Ge2P3N [P21] by PET-OMAD-S (machine-learned potential) (remark: doubtful: the cell and its end members may not have kept one structure) => energy relative to the composition-weighted average of GeN2 and GeP2 in their Pa-3 forms 89.31 meV per atom